Computed values

Crystal & Symmetry & Theory & Result \\
\hline
Li$_7$Cu$_2$N$_3$ & R-3m & r²SCAN & formation energy relative to the convex hull 11 meV per atom; atomisation energy per atom 3.16 eV per atom; ρ$_{calc}$ 2.82 g/cc \\
La2Au3Ge5 & Ibam & r²SCAN & formation enthalpy -0.55 eV per atom \\
Li$_3$Hg$_2$PtO$_6$ & C2/m & r²SCAN & formation enthalpy -1.04 eV per atom \\
NaTl$_3$Pa$_2$S$_6$ & C2/m & r²SCAN+rVV10 & unscreened plasma frequency 0.77 eV; Fermi velocity v$_F$ (rms) 1.19 ×10⁵ m/s; resistivity–mean free path product (ρλ) 157 ×10⁻¹⁶ Ω m²; ω$_p$,min 0.03 eV; ω$_p$,max 1.31 eV; product of resistivity and electron mean free path along the most favourable axis 59.9 ×10⁻¹⁶ Ω m² \\
Zr$_8$Co$_2$Pt & C2/m & r²SCAN & density of electronic states at ε$_F$ 0.80 per eV per atom \\
Ra4Cu2O4IBr & P2/m & r²SCAN+rVV10 & calculated VBM–CBM gap 2.25 eV \\
SrV2TeO8 & C2/m & r²SCAN & single-crystal elastic constant C11 58.8 GPa; single-crystal elastic constant C12 34.5 GPa; single-crystal elastic constant C13 24.6 GPa; single-crystal elastic constant C22 147 GPa; single-crystal elastic constant C23 61.0 GPa; single-crystal elastic constant C33 103 GPa \\
barium squarate & I4/mcm & r²SCAN & density of states effective mass for electrons 9.4 m_e; effective DOS N$_c$ (T = 300 K) 7.2e+20 cm⁻³; gap to the next-higher conduction band 0.00 eV; hole mass 2.9 m_e; hole density-of-states effective mass 7.3 m_e; N$_V$ (300 K) 4.9e+20 cm⁻³ \\
SrCaIrGa & R3m & r²SCAN+rVV10 & Sr 4d projected DOS at the Fermi level (states/eV per Sr atom) 0.56; Ca 3d projected DOS at the Fermi level (states/eV per Ca atom) 0.35; Ir 5d projected DOS at the Fermi level (states/eV per Ir atom) 0.43; Ga 4s projected DOS at the Fermi level (states/eV per Ga atom) 0.073; Ga 4p projected DOS at the Fermi level (states/eV per Ga atom) 0.56 \\
BaCaPa$_2$O$_7$ & I-4m2 & r²SCAN & minimum Pa–O interatomic distance 2.03 Å; minimum Ca–O interatomic distance 2.33 Å; minimum Ba–O interatomic distance 2.85 Å \\
Mn$_2$Pd$_6$B & Fm-3m & r²SCAN & Mn local moment 4.36 μ_B; Pd local moment 0.11 μ_B \\
CaFe$_2$SnO$_6$ & R3 & r²SCAN+U & mean atoms-in-molecules (AIM) charge on Ca 1.60 e; mean atoms-in-molecules (AIM) charge on Fe 1.90 e; mean atoms-in-molecules (AIM) charge on Sn 2.52 e; mean atoms-in-molecules (AIM) charge on O -1.32 e \\